Calculated properties

Compound, System, Theory, Remark, Transition level above valence band of amorphous In2O3 (+6/+5) [eV], Transition level above valence band of amorphous In2O3 (+6/+4) [eV]
near-interface C_O in an a-HfO₂/a-In₂O₃ stack, 6.4 Å into the amorphous In2O3 from interface 1, HISS, one site in one model; one charge is only metastable; includes a wider rearrangement of the stack; an unsure charge correction; its depth differs with its charge; the same calculation in HSE06 missed its lab check, 5.93, 3.79